Task: estimate the LDA+U result for monoclinic H2MnP2O7 (C2/c, #15).
Answer: calculated largest energy gap near the Fermi level 4.170 eV and calculated ε(lowest unoccupied) − ε(highest occupied) 4.170 eV